r2SCAN predicts that C on a lattice site paired with an interstitial Na atom in silicon (Si) (total magnetization (μB): 0 for q = +1, 1 for q = 0) (remark: one charge is never the lowest (negative U); the pair isn't bound at some charges) has a ΔQ (+1/0) of 9.72 amu^½ Å and a largest atomic displacement between the +1 and 0 charge states of 1.38 Å.